{"compound": "Ti2N2O", "space_group": "No. 36", "system": "-2% biaxial strain parallel to (100)", "method": "DFT-PBEsol", "remark": "doubtful", "hole mass (harmonic mean over directions) [m_e]": 2.033}
{"compound": "Pb2HfTiO6", "space_group": "No. 38", "method": "PW91", "hole mass (harmonic mean over directions) [m_e]": 0.560}
{"compound": "Rb2PtC2", "space_group": "No. 164", "system": "in the K2PtC2 lattice", "method": "optB88-vdW", "remark": "doubtful", "hole mass (harmonic mean over directions) [m_e]": 0.368}
{"compound": "RbLiSe2", "space_group": "No. 194", "method": "DFT-PBEsol", "remark": "doubtful", "hole mass (harmonic mean over directions) [m_e]": 0.913}
{"compound": "cubic BaTiO3", "space_group": "Pm-3m", "system": "at 4 GPa", "method": "DFT (LDA)", "remark": "doubtful", "hole mass (harmonic mean over directions) [m_e]": 1.071}
{"compound": "Sr2HfSnO6", "space_group": "I4/m", "method": "DFT-PBEsol", "remark": "doubtful", "hole mass (harmonic mean over directions) [m_e]": 2.093}
{"compound": "InGaAl2N4", "space_group": "No. 111", "system": "-1.6% uniaxial strain parallel to [001]", "method": "DFT (LDA)", "hole mass (harmonic mean over directions) [m_e]": 0.495}
{"compound": "β-BiI", "space_group": "No. 12", "method": "rVV10", "hole mass (harmonic mean over directions) [m_e]": 0.445}